Simulation summary

We ran r2SCAN+rVV10 on Cs2TeO2F4 [I4/mmm] and found that its formation energy per atom is -2.32 eV atom⁻¹.
We ran DFT-r2SCAN on Sc3PS2 [Immm] and found that its formation energy per atom is -2.02 eV atom⁻¹.
We ran DFT-r2SCAN on Ir2BaB2 [I4/mmm] and found that its formation energy per atom is -0.61 eV atom⁻¹.
When Y8RuSi7O28 [Cm] is calculated with r2SCAN0, the formation energy per atom is -3.40 eV atom⁻¹.
When GeSi2Se6 [Fdd2] is calculated with r2SCAN+rVV10, the formation energy per atom is -0.43 eV atom⁻¹.
We ran DFT-r2SCAN on Cu7TlP16 [P1] and found that its formation energy per atom is -0.08 eV atom⁻¹.
When CuBiOSe [P4/nmm] is calculated with DFT-HSE06, the formation energy per atom is -0.69 eV atom⁻¹.
We ran DFT-r2SCAN on Pd32Fe31Mo [I4/mmm] and found that its formation energy per atom is -0.11 eV atom⁻¹.
We ran r2SCAN+rVV10 on KAlMo2O8 [P-3m1] and found that its formation energy per atom is -2.45 eV atom⁻¹.
We ran DFT-r2SCAN on VIr16Ca7O48 [P1] and found that its formation energy per atom is -1.37 eV atom⁻¹.
We ran r2SCAN+rVV10 on CaN2H4 [P21/c] and found that its formation energy per atom is -0.71 eV atom⁻¹. When CaN2H4 (I41/amd) is measured, the formation enthalpy is -91.6 kcal/mol (298 K).
When ZrThC2 [R-3m] is calculated with DFT-r2SCAN, the formation energy per atom is -0.57 eV atom⁻¹.